Computed values

Within r²SCAN+rVV10, the reaction EtSH → SEt* + H* (by S-H scission, on the surface's metal atoms; EtSH = ethanethiol) on TiN(100) (clean surface) (slab cell with a surface area of 1.16 nm²) (remark: a structure isn't fully relaxed) is found to have a Bader atomic charge of the S atom taking part in the reaction, at the transition state of -0.32 e and a Bader atomic charge of the H atom taking part in the reaction, at the transition state of -0.21 e.